Simulation summary

| Crystal | Symmetry | Method | ΔE_f [eV/atom] |
|---|---|---|---|
| Hg3Se2Te | C2 | PET-OMat-S+D3(BJ) (machine-learned potential) | -0.1 |